Task: estimate the DFT-PBEsol result for Na2Sb2TeSe3 (space group Pm).
Answer: distance from sodium to the closest atom in its first coordination shell 2.932 Å and longest Na–neighbour distance in the first coordination sphere 3.154 Å

Task: estimate the DFT-PBEsol result for Na<sub>6</sub>S<sub>5</sub>O (space group P31m) (+2.4% equibiaxial strain in (0001)) (remark: doubtful).
Answer: distance from sodium to the closest atom in its first coordination shell 2.314 Å, longest Na–neighbour distance in the first coordination sphere 3.325 Å and out-of-plane strain ε<sub>⊥</sub> for the (0001) orientation -0.280 %

Q: What does DFT-PBEsol give for Na<sub>6</sub>LiAgS<sub>4</sub> (space group C2/m)?
A: The distance from sodium to the closest atom in its first coordination shell is 2.739 Å and the longest Na–neighbour distance in the first coordination sphere is 3.484 Å.

Task: estimate the DFT-PBEsol result for KNaTiO3 (space group C2/c).
Answer: distance from sodium to the closest atom in its first coordination shell 2.288 Å and longest Na–neighbour distance in the first coordination sphere 2.325 Å